crystal; space group; system; functional; remark; m_e* [m0]
Cs2K2CdAsP; #160; -; r2SCAN meta-GGA; -; 0.30
Sn4GeTe5; #79; -; r2SCAN meta-GGA; -; 0.19
In3Ga2P5; #119; -; DFT-LDA; -; 0.05
zirconium disulphide; #166; atomically thin sheet, 1 layer; HSE06+D3; -; 0.49
Zr2N2O; #139; -; r2SCAN meta-GGA; doubtful; 0.37
GaAl2PSb2; Imm2; -; r2SCAN meta-GGA; -; 0.20
Y2CI2; P-3m1; sheet, 3 layers; rVV10; -; 0.34
NiV2F12; P-1; -; r2SCAN meta-GGA; doubtful; 6.74